Calculations on Fe substituting for Rh in Rb2K2RhO4 [C2/m] (1 in 4) with r2SCAN0 yield a theoretical width of the largest electronic gap close to E_F of 3.607 eV, a theoretical occupied-unoccupied gap of 3.607 eV, a total spin moment per cell of 13 μB and a maximum local spin moment of 3.237 μB. With DFT (PBEsol), we obtain for a neutral Mg vacancy defect (Vac_Mg) (next to 1 Ir, 3 Mg and 3 Pd) in Pd₂IrMg₆ [P3̄m1] (36-atom cell) a density of states N(E) averaged over approximately E_F ± 0.4 eV of 0.397 states/eV per atom. With HSE06 hybrid DFT, we obtain for substitutional Zn on the Al site (Zn_Al) in Al₂Te₃ (dialuminum tritelluride) [I4₁md] (1 in 12) a theoretical width of the largest electronic gap close to E_F of 2.087 eV and a theoretical occupied-unoccupied gap of 0.000 eV. As measured, undoped Al2Te3 (phase not stated) has a band gap of 2.5 eV. With DFT (PBEsol), we obtain for substitutional Cd on the Au site (Cd_Au) in AuAgBaS₂ [C2/m] (1 in 6) a ΔE_sub of 0.5 eV.